Calculated properties

| Crystal | Symmetry | Functional | Volume [Å³ per atom] |
|---|---|---|---|
| CuAu-I ordered InGaAs2 | P-4m2 | PBE+D3 | 26.0 |